Computed values

Q: What does PBEsol (partly with r2SCAN force constants) + T-matrix and Boltzmann transport give for a substitutional manganese atom in Ge (neutral defect with 3 unpaired electrons, concentration 1 × 10²⁰ cm⁻³) (remark: the same calculation in r2SCAN missed its lab check; leaves out scattering by the defect's spin or reorientation; from a small supercell, whose images affect the defect strongly; the host's gap nearly or wholly closes in this functional)?
A: The phonon thermal conductivity k_ph at 300 K for a Casimir length of 20 nm is 5.35 W m-1 K-1, the phonon thermal conductivity k_ph at 300 K for a Casimir length of 100 nm is 9.19 W m-1 K-1 and the phonon thermal conductivity k_ph at 300 K for a Casimir length of 1000 nm is 13.7 W m-1 K-1.

Q: What does PBEsol (partly with r2SCAN force constants) + T-matrix and Boltzmann transport give for a strontium dopant on a gallium site in beta-Ga2O3 (Ga(oct) site, q = -1, N_def = 1×10²⁶ m⁻³, no scattering by free electrons or holes, cell edges a > c > b) (remark: the same calculation in r2SCAN missed its lab check on dopants that give free carriers; the defect's scattering is probably a little low)?
A: The lattice contribution to the thermal conductivity parallel to a at 300 K is 9.77 W m-1 K-1, the lattice thermal conductivity along the b axis at 300 K is 16.2 W m-1 K-1 and the lattice thermal conductivity perpendicular to the ab plane at 300 K is 12.4 W m-1 K-1.

Q: What does PBEsol (partly with r2SCAN force constants) + T-matrix and Boltzmann transport give for interstitial arsenic in ZnInGaO4 in R3m, no. 160 (ordered structure, charge state +3, phonon-carrier scattering neglected, defect concentration 1×10²⁰ cm⁻³, directionally averaged) (remark: the same calculation in r2SCAN missed its lab check on dopants that give free carriers; the defect's scattering is probably a little low; the real, disordered material conducts heat much less well; rough, as an atom is too loosely held to be harmonic)?
A: The phonon thermal conductivity k_ph at 300 K for a Casimir length of 20 nm is 3.89 W m-1 K-1, the phonon thermal conductivity k_ph at 300 K for a Casimir length of 100 nm is 5.69 W m-1 K-1 and the phonon thermal conductivity k_ph at 300 K for a Casimir length of 1000 nm is 8.17 W m-1 K-1.